## intermetallic BaRh2In5 [Immm, no. 71]
GGA-PBEsol results
volume: 23.4 Å³ per atom

## YNiGe3 [Cmmm]
GGA-PBEsol results
volume: 17.5 Å³ per atom

## Y3Bi2S (yttrium bismuth sulfide) [P-3m1, no. 164]
SevenNet-0 (machine-learned potential) results
volume: 27.8 Å³ per atom

## Ba2CaUO6 (barium calcium uranium oxide) [P2_1/c, no. 14]
r²SCAN results
volume: 16.4 Å³ per atom

## Pb3SSe2 [P21/m]
GGA-PBEsol results
volume: 27.4 Å³ per atom

## intermetallic AuHf [P4/nmm, no. 129]
GGA-PBEsol results
volume: 19.0 Å³ per atom

## Al4Si2SeS [I-4, no. 82]
HSE12 results
volume: 22.3 Å³ per atom

## CdSnO3 (cadmium tin oxide) [R3c, no. 161]
GGA-PBEsol results
volume: 12.4 Å³ per atom